When a C atom (in CF; bonded to F, and to O and Zr of the surface) of reacted CF2 (split into CHFO (with OH from the slab, on Zr) and F (on Zr)) on surface-hydroxylated m-ZrO2(-111) (4.5 OH_br/nm²) (at a coverage of 0.75/nm²) is calculated with r2SCAN+rVV10 (remark: other products may be lower), the C-F bond distance is 1.32 angstrom, the interatomic distance of the C-O bond (adsorbate to substrate) is 1.28 angstrom, the interatomic distance of the C-Zr bond (adsorbate to substrate) is 2.49 angstrom and the height relative to the topmost heavy atom of the surface before adsorption is 0.7 angstrom.